{"compound": "monoclinic CoCu2Al4", "space_group": "Cm, #8", "system": "(010) slab, 4.1 Å film", "method": "DFT (LDA)", "N(E) within ~0.2 eV of E_F [states/eV per atom]": 0.577, "largest local spin magnetic moment μ_spin [Bohr magnetons]": 1.308}
{"compound": "tetragonal TaRh2Al", "space_group": "I4/mmm, #139", "system": "(100) slab, 4.0 Å film", "method": "DFT-PBEsol", "N(E) within ~0.2 eV of E_F [states/eV per atom]": 1.180}
{"compound": "Ti8Zn", "space_group": "I4/mmm", "system": "(001) surface, 7.8 Å film", "method": "DFT-PBEsol", "N(E) within ~0.2 eV of E_F [states/eV per atom]": 1.359}
{"compound": "tetragonal MgSc3Ru2", "space_group": "P4/mmm, #123", "system": "(110) slab, 9.1 Å film", "method": "DFT (LDA)", "remark": "doubtful", "N(E) within ~0.2 eV of E_F [states/eV per atom]": 0.853}